{"compound": "CeNiSi", "space_group": "I4₁md", "method": "OFR2", "remark": "doubtful: it includes the strain energy of another functional's geometry", "ΔEf [eV atom⁻¹]": -0.72}